PBEsol run on ZrNbSb in I4/mmm finished: DOS within ~0.2 eV of EF = 0.570 states/eV per atom